- BaIn2 [Imma]: HSE V/N 33 A^3/atom
- half-Heusler CoSbTi, biaxial ε∥ = -0.75%, (001) plane: GGA-PBEsol V/N 16 A^3/atom
- MgPtCuGa [F-43m]: GGA-PBEsol V/N 14 A^3/atom
- Cd5MgS6 [R3]: r²SCAN V/N 25 A^3/atom